DFT results

We ran MS2 on the (010) Al4P3As surface (space group Cm, No. 8) (9.8 Å film) (remark: doubtful: it includes the strain energy of another functional's geometry) and found that its surface formation energy is 1.01 J m-2.
We ran MACE-MPA-0 (machine-learned potential) on the (11-20) Si2CGe surface (space group R3m, No. 160) (7.0 Å film) and found that its surface formation energy is 1.03 J m-2.
When the (001) TaW2 surface (space group Fmmm, No. 69) (20.2 Å film) is calculated with GGA-PBE (remark: doubtful: it includes the strain energy of another functional's geometry), the surface formation energy is 3.13 J m-2.
When the (10-11) hcp Cd surface (space group P6_3/mmc, No. 194) (11.9 Å film) is calculated with GGA-PBE (remark: doubtful: the cells may differ in a second way, such as a distortion that only some of them made, so their differences needn't come from the stated change), the surface formation energy is 0.35 J m-2. In experiments on Cd (phase not stated), the mean surface energy is 0.67 J/m² (573 K).
We ran GGA-PBEsol on the (100) Ga3PBi2 surface (space group Imm2, No. 44) (6.4 Å film) and found that its surface formation energy is 0.48 J m-2.
When the (10-10) surface of WN (space group P63mc) (10.0 Å film) is calculated with GGA-PBEsol, the surface formation energy is 1.35 J m-2.
We ran SCAN on the (11-20) Mg2PBr surface (space group R3m, No. 160) (12.7 Å film) (remark: doubtful: it includes the strain energy of another functional's geometry) and found that its surface formation energy is 0.42 J m-2.
When the (010) TiNiGe surface (space group Pnma, No. 62) (3.7 Å film) is calculated with MACE-MPA-0 (machine-learned potential), the surface formation energy is 1.82 J m-2.